Calculated properties

At the PET-OMat-S (machine-learned potential) level, PbSi₄C₅ (I-4m2, no. 119) shows a shear modulus (Hill average) of 142.7 GPa, a Young's modulus (Hill average) of 337.4 GPa, an elastic constant C11 of 403.6 GPa, an elastic constant C12 of 22.94 GPa, an elastic constant C13 of 105.8 GPa and an elastic constant C33 of 314.0 GPa.